[harmonic transition-state theory on RPBE//rev-vdW-DF2] the reaction MoH2Cp2* → MoH2(cyclo[CCHCHCHCH])(Cp)* + H* on Mo(321) precovered with 1.8 (Cp) per nm², 1.67 nm² cell (remark: any barrier to entering the layer is left out; may be too fast, as any rise to the separated fragments isn't counted): common logarithm of the reaction probability per surface collision from the gas phase at 300 °C, layer blocking not included = -8.2
[harmonic transition-state theory on rev-vdW-DF2] the reaction CH3CH(CH3)OH* → CH3CH(CH2)OH* + H* on Ru(0001) precovered with 5.9 Cl per nm², 1.02 nm² cell (remark: this method missed its lab check on clean surfaces' barriers; any barrier to entering the layer is left out; may be too fast, as any rise to the separated fragments isn't counted): common logarithm of the reaction probability per surface collision from the gas phase at 300 °C, layer blocking not included = -2.3